Experiment gives SiO2 (amorphous) an ionisation energy of 9.4 eV. Within PBE+D3(BJ), the (100) surface plane of silica (SiO₂) (space group Pna2₁) (5.1 Å thick film) is found to have an ionization potential of 8.39 eV.

Within SevenNet-l3i5 (machine-learned potential), Au4PbGe (space group I-4m2) (remark: doubtful) is found to have a volume of 21.2 Å³ per atom.

A zirconium substitutional on titanium (ZrTi) (next to 1 C and 5 N) in Hf₃Ti₃C₂N₄ (space group Cm) (1/9 substitution) was studied in PBEsol, where its substitution energy equals -0.05 eV.

Mg₈As₄Br₃Cl (space group R3̄m) was studied in PBE (remark: doubtful: the cell and its end members may not have kept one structure), where its energy of mixing from Mg2AsBr and Mg2AsCl in the R-3m structure equals 1.882 meV/atom.